Simulation summary

When an O atom (bonded to 1 Ga and 3 Zn; 3.85 Å from the defect) at interstitial H (charge +1; as a hydroxyl; nearest metals Zn at 2.5 Å, Zn at 2.5 Å, Zn at 2.6 Å, Zn at 2.7 Å and Ga at 3.2 Å) in amorphous phase of In-Ga-Zn-O with 1:1:4 cation stoichiometry is calculated with r2SCAN meta-GGA (remark: not checked against measurements; a learned potential made the glass; without the cell's charged background, about 0.2 eV higher per unit of positive charge; with the core hole its sign may differ), the ΔEB(O 1s, initial state) with respect to the pristine-film O average is -0.36 eV and the change in the atom's initial-state O 1s binding energy on introducing the defect is 0.03 eV. We ran DFT-LDA on wurtzite-phase Zn0.67Mg0.33O in which sulfur occupies 4.17% of the anion positions (fully relaxed, single Zn32Mg16O46S2 SQS) (remark: not checked against measurements) and found that its piezoelectrically stiffened longitudinal sound velocity along the c axis is 6.81 km s⁻¹. When Pca2₁ Hf0.5Zr0.5O2 with 3.12% Te on the cation sites (zero stress, single Zr16Hf15TeO64 SQS, homogeneous polarization switching via the tetragonal phase) is calculated with DFT (PBEsol) (remark: the same calculation in r2SCAN+rVV10 missed its lab check; real films switch at far lower fields), the Ec,int from the path's maximum slope, forward direction is 16.7 MV/cm and the Ec (intrinsic, max. path slope, backward) is 16.3 MV/cm. When the reaction O-H* + MoO2Cl2 → O-MoO2Cl* + HCl (first ligand exchange) on Ge(100)-(2×1):OH,H with one OH and one H per dimer and the OH groups aligned along one side of the row (lateral cell area of 1.28 nm²) is calculated with HSE06-D3(BJ)//r²SCAN+rVV10 with a ωB97M-V cluster correction (remark: not checked against measurements), the E_ads before reaction (negative = bound) is -1.32 eV, the reaction energy from separated reactants to separated products is -0.61 eV, the reaction energy from separated reactants to adsorbed products, before desorption is -0.84 eV and the E_des of the gaseous product is 0.23 eV. We ran PBEsol (partly with r²SCAN force constants) + T-matrix and Boltzmann transport on S on O's site in MgO (Fm-3m) (neutral, 1e20 defects/cm³) (remark: the same calculation in r2SCAN missed its lab check) and found that its reduction in lattice thermal conductivity at room temperature is 22 % and its defect contribution to the thermal resistivity at room temperature is 5.3 m K/kW. We ran r²SCAN-D4//ωB97X-D3(BJ) on the gas-phase dissociation BCl2(Me-amd) → BCl2 + Me-amd (Me-amd: N,N'-dimethylacetamidinato) (remark: not checked against measurements) and found that its BDE(0 K) is 4.93 eV. When a substitutional K impurity at the Si site (KSi) in alpha-Si3N4 (P31c, #159) (at the 6c position, 4 × N at ⟨d⟩ = 1.74 Å, under the growth limit most favourable to the dopant (Δμ_K = -0.49 eV, Δμ_Si = -1.6 eV, zero = pure element)) is calculated with r²SCAN with HSE06 band edges (remark: not converged with the cell's size; not checked against measurements), the formation energy in the 0 charge state with the Fermi level at the valence band maximum is 7.40 eV, the formation energy in the -1 charge state with the Fermi level at the valence band maximum is 8.79 eV, the formation energy in the -2 charge state with the Fermi level at the valence band maximum is 11.93 eV and the formation energy (EF = Eg/2) is 5.72 eV. When interstitial H near the interface of amorphous HfO2 on amorphous InGa3Zn2O8 (3.4 Å into the amorphous HfO2 from interface 2, bonded to 1 O at charge +1, bonded to 2 Hf at charge -1) is calculated with HSE06 hybrid DFT (remark: one site in one model; a metastable level; this method missed its lab check), the (0/-1) charge transition level above the VBM of amorphous InGa3Zn2O8 is 2.03 eV, the depth of the (0/-1) defect level below the conduction band edge of amorphous InGa3Zn2O8 is 0.83 eV, the (0/-1) charge transition level above the VBM of amorphous HfO2 is 1.94 eV and the depth of the (0/-1) defect level below the conduction band edge of amorphous HfO2 is 3.61 eV. When an O atom (bonded to Ru, and to 2 Ti of the surface) of intact adsorbed RuO4 on TiN(111), with a full layer of O in the places of the next N, and H on one O in three (coverage 1.08 per nm²) is calculated with PBEsol ΔSCF on r²SCAN+rVV10 geometries (remark: its lab check passed, but had no case like this; an idealized termination; partly dissociated, with a bond stretched by over 18%; a bond of the surface opens), the BE(O 1s) relative to the Fermi edge with single-line experimental calibration is 530.35 eV. When the reactant complex (RC) of HfCl4(g) + Si(OH)2(OSiH3)2(g) → Hf(OSi(OH)(OSiH3)2)Cl3(g) + HCl(g) (singlet; second reactant: a molecular model of a geminal silanol; surface modeled: silica) is calculated with ωB97M-V//ωB97X-D3(BJ) (remark: not checked against measurements), the enthalpy relative to the separated reactants at 298 K is -90.8 kJ mol⁻¹. When the gas-phase reaction WCl5 + Si(CH3)(OSiH3)3 → W(CH3)Cl4 + SiCl(OSiH3)3 (second reactant: a molecular model of a methyl; surface modeled: a low-k organosilicate) is calculated with r²SCAN-D4//ωB97X-D3(BJ) (remark: not checked against measurements; strong spin-orbit coupling is left out), the doublet TS enthalpy relative to isolated reactants (T = 298 K) is 150.8 kJ mol⁻¹. We ran LDA + Landauer transport on Mn substituting for Ni at the Σ5 (310)[001] symmetric tilt grain boundary in CsCl-type NiAl (1.29 solute atoms per nm²) (remark: the same calculation in r2SCAN missed its lab check on pure metals' clean boundaries; what a magnetic solute adds depends strongly on the functional; may not be converged) and found that its added area-specific resistance vs. the undoped boundary is 0.173 fΩ m², its resistance–area product (RA) is 0.722 fΩ m², its mean electron reflectivity is 42.1 % and its Landauer conductance per unit cross-sectional area is 0.5836 ×10¹⁵ S/m². We ran DD-RSH-CAM on interstitial N in rhombohedral YOF (R-3m) and found that its dNN(N–O) at q = +3 is 1.23 Å, its dNN(N–O) at q = +2 is 1.33 Å, its dNN(N–O) at q = +1 is 1.44 Å and its dNN(N–O) at q = -1 is 1.46 Å. We ran HSE06 hybrid DFT on a N interstitial defect (N_i) in α-GeSe (Pnma, #62) (remark: a lower state may be missing; this method missed its lab check) and found that its transition level (+/-) above Ev is 0.19 eV and its transition level (+/-) below Ec is 1.16 eV. We ran HSE06-D3(BJ)//r²SCAN+rVV10 on the reaction [C5H13O2Si]* + Ru(EtCp)2 → EtCp* + [C5H13O2Si]Ru(EtCp)* (Ru(EtCp)2 = bis(ethylcyclopentadienyl)ruthenium) at a full inhibitor layer of trimethoxy(propyl)silane (bound by Si(nPr)(OMe)3 + H* → SiC5H13O2* + CH4O; 2.3 per nm²) on hydroxylated m-ZrO2(-111), bridging OH coverage 4.5 nm⁻² (slab cell with a surface area of 1.33 nm²) (remark: not checked against measurements; from a constrained structure, not a true saddle; its electronic state is in doubt) and found that its transition-state energy relative to the separated reactants is 4.76 eV and its surface reaction barrier starting from the adsorbed state is 5.54 eV. We ran rev-vdW-DF2 on atomic N coadsorbed with 11.8 preadsorbed F atoms per nm² on Ru(0001) (lateral cell area: 1.02 nm²) and found that its minimum bond length from adsorbed-species nitrogen to surface ruthenium is 1.91 Å. We ran transition-state theory on HSE06-D3(BJ)//r²SCAN+rVV10 on the etch step (*O)3Si(SH) + H2O(g) → (*O)3Si(OH) + H2S(g) (H2O replacing SH) on OH-terminated SiO2(101) (α-cristobalite, single silanols, 4.9 OH nm⁻²) (1.63 nm² slab model) (remark: r2SCAN+rVV10 missed its lab check on barriers; a higher saddle may lie on the way) and found that its decadic logarithm of the barrier-crossing frequency per vacant site in s⁻¹ from the gas at 1 Torr and 250 °C is -4.7, its decadic logarithm of the barrier-crossing frequency per vacant site in s⁻¹ from the gas at 1 Torr and 600 °C is -2.0, its base-10 logarithm of the first-order rate constant in s⁻¹ for reaction of the adsorbed reactant at 25 °C is -10.2, its base-10 logarithm of the first-order rate constant in s⁻¹ for reaction of the adsorbed reactant at 250 °C is -0.5 and its base-10 logarithm of the first-order rate constant in s⁻¹ for reaction of the adsorbed reactant at 600 °C is 4.7. When Si nitride Si-N bond cleavage by OH⁻ (Si(NHSiH3)2(NH2)-NHSiH3 cluster, aqueous phase) (extra explicit waters: 3, etchant: 1 M, mechanism: associative) is calculated with ωB97M-V/C-PCM//B3LYP-D4 (remark: this method missed its lab check; the change with temperature is unreliable; ωB97M-V's Si-N barriers are far below those from measured etch rates), the log10 k (Eyring, per bond, k in s⁻¹, 80 °C, 1 M etchant) is 2.4. When K on Si's site in diamond cubic Si (Fd-3m) is calculated with HSE06 hybrid DFT, the ZPL position for electron capture by a center of charge +1 is 0.68 eV, the relaxation energy for electron capture in charge state +1 is 0.17 eV, the mean phonon energy Eph for capture of an electron by the +1 charge state is 30 meV, the classical CC-diagram barrier to nonradiative electron trapping by a defect of charge +1 is 0.40 eV, the emission maximum assuming radiative electron capture by a center of charge +1 is 0.52 eV and the full width at half maximum of the emission band at room temperature for electron capture at charge +1 is 0.23 eV. When MnP-type PtSi(010) under a thin melt-quenched Al2O3 layer (layer of 49 atoms per nm², mean of 2 samples, 134 Å² surface cell) is calculated with PBEsol+SOC + Boltzmann transport (remark: the same calculation in r2SCAN missed its lab check on pure metals; a learned potential made the layer), the diffuse scattering fraction 1 - p (0 for specular scattering) is 0.839, the excess resistivity × film thickness per surface, thick-film limit, mean over current directions is 23.30 μΩ cm nm, the Δρ·d per surface, thick-film limit, I ∥ [100] is 21.48 μΩ cm nm and the Δρ·d per surface, thick-film limit, I ∥ [001] is 25.12 μΩ cm nm. We ran scalar-relativistic Hartree-Fock on a pair of neutral K and Sn atoms in vacuum (lowest-energy state found, classical scattering from the repulsive branch, as a function of c.m. collision energy) (remark: not checked against measurements) and found that its σm at 100 eV is 4.80 Å², its σm at 300 eV is 2.76 Å², its σm at 1000 eV is 1.41 Å² and its σm at 3000 eV is 0.695 Å². When Co(C6H5N3)(H2O)5²⁺ (aq) (octahedral, quartet, ligand bound by 1 ring N, protonated at ring N; ligand, in any protonation state: benzotriazole) is calculated with ωB97M-V/SMD//B3LYP-D4 with no outer waters, the IAO partial charge of Co is 1.42 e, the intrinsic atomic orbital charge on the benzotriazole ligand is 0.14 e, the IAO group charge averaged over the water ligands is 0.09 e, the IAO charge on the most positive H is 0.435 e and the unpaired spin population on the Co atom is 2.79. When the gas-phase ligand exchange Pt(MeCp)(CH3)3 + Zn(C2H5)2 → Pt(C2H5)(MeCp)(CH3)2 + Zn(C2H5)(CH3) is calculated with transition-state theory with Eckart tunneling on PBE0-D3(BJ)//ωB97X-D3(BJ) (remark: not checked against measurements; a far lower saddle may exist; another path may be far faster), the log10 of the bimolecular rate constant in cm³/(molecule·s) at 100 °C (high-pressure limit) is -40.5, the log10 of the bimolecular rate constant in cm³/(molecule·s) at 200 °C (high-pressure limit) is -35.6, the log10 of the bimolecular rate constant in cm³/(molecule·s) at 300 °C (high-pressure limit) is -32.3 and the log10 of the bimolecular rate constant in cm³/(molecule·s) at 400 °C (high-pressure limit) is -29.9. When a layer of adsorbed N(CH3)3 on aluminum-terminated Ni2Al3 (10-11) (lateral cell area: 1.21 nm²) is calculated with RPBE//rev-vdW-DF2 (remark: not checked against measurements), the mean adsorption energy per adsorbate at 0.8 per nm² (negative values mean binding) is -0.29 eV, the mean adsorption energy per adsorbate at 1.7 per nm² (negative values mean binding) is -0.20 eV and the mean adsorption energy per adsorbate at 2.5 per nm² (negative values mean binding) is -0.06 eV.